compound, space group, case, theory, remark, ionization potential [eV]
ordered Cd0.6Zn0.4Te, I-4m2, "(100)-oriented surface, 8.9 Å thick", r2SCAN, -, 5.5
AsS4Y, P-1, "atomically thin sheet, layer count 2", rev-vdW-DF2, -, 6.6
AuCsF6, R-3, "(11-20)-oriented surface, 4.0 Å thick", HISS, -, 11.3
CsBr3, R-3m, "(11-20) surface, 9.6 Å film", r2SCAN+D3(BJ)-ATM+SOC, -, 6.3
KYO2, P63/mmc, "(11-20) surface, 8.6 Å film", LDA, -, 3.4
double perovskite CoFeLa2O6, R-3, "(11-20)-oriented surface, 5.4 Å thick", HSE06, -, 5.9
PbSSeSn, Cm, "(010)-oriented surface, 6.3 Å thick", PBEsol, -, 4.3
ordered Hf0.6Ti0.4S2, C2/m, "atomically thin sheet, 1 layer thick", HISS, -, 7.2
F6NaRh, Fm-3m, "(001)-oriented surface, 8.3 Å thick", r2SCAN, -, 8.0
ordered In0.5Ga1.5NSb, R3m, "(11-20)-oriented surface, 7.6 Å thick", r2SCAN, -, 4.7
AsCuO2, P-1, "atomically thin sheet, layer count 3", rVV10, -, 4.7
Pb2Sn2SeTe3, C2/m, "(100) surface, 14.5 Å film", r2SCAN+rVV10+SOC, -, 5.0
FLaSe, P63/mmc, "(11-20)-oriented surface, 4.2 Å thick", r2SCAN, -, 6.2
NaRhS2, P-3m1, "(11-20)-oriented surface, 7.2 Å thick", mTASK, -, 4.4
ordered Mg0.5Zn0.5Se, Pmn21, "(100)-oriented surface, 10.2 Å thick", LDA, -, 6.1
PtSSe3Sn, Cm, "atomically thin sheet, 1 layer thick", r2SCAN+rVV10, doubtful, 6.0
Ruddlesden-Popper Ba2SnO4, I4/mmm, "(100) surface, 4.2 Å film", MS1, -, 4.2
Ba2O2SeTeZn2, P3m1, "(11-20)-oriented surface, 10.5 Å thick", LDA, -, 4.5
Al2Te3, Cc, "(010)-oriented surface, 12.7 Å thick", LDA, -, 5.0
monoclinic P4Ru, -, "(010)-oriented surface, 9.3 Å thick", EV93, -, 4.9
Li2WO4-IV, C2/c, "(100) surface, 9.8 Å film", PBEsol, -, 5.8
FrPbCO3F, P-6m2, "(11-20) surface, 5.4 Å film", HSE06, -, 6.1
GaAl2N3, P31m, "(10-10) surface, 9.4 Å film", HSE06, -, 6.5
BrF6HgP, P1, "atomically thin sheet, 1 layer thick", PBEsol+D3, doubtful, 9.8
I2NbSe2, -, atomically thin sheet, HSE06, -, 5.9
InKO2, P63/mmc, "(11-20)-oriented surface, 5.0 Å thick", HSE06, -, 5.1
ordered Sn0.5Ge0.5, Pmma, "(001)-oriented surface, 6.2 Å thick hydrogen-passivated film", LDA, -, 5.0
MgCdS2, Pmc21, "(010) surface, 14.1 Å film", HSE06, -, 7.0
K2NaNbSe4, I-42m, "(100)-oriented surface, 12.0 Å thick", r2SCAN, -, 5.9
ordered Ca2NCl0.5I0.5, R-3m, "(11-20)-oriented surface, 9.2 Å thick", PBEsol, -, 3.3
Fr2Te3, Cmc21, "(110)-oriented surface, 20.8 Å thick", HSE06, -, 4.4
MgO4Sn3, -, atomically thin sheet, LDA, doubtful, 3.7